Computed values

PET-OMat-S (machine-learned potential) run on ZrIrCo4 (space group F-43m), +1.5% uniaxial strain along [001], other dimensions held finished: strain energy per atom = 2.584 meV/atom, axial stress under uniaxial loading (tensile positive) = 4.160 GPa
PET-OMat-S (machine-learned potential) run on NbPd2 (space group Immm), +1.2% biaxial strain in the (001) plane finished: strain energy per atom = 4.622 meV/atom, average in-plane stress (σ_xx + σ_yy)/2 (tensile > 0) = 3.798 GPa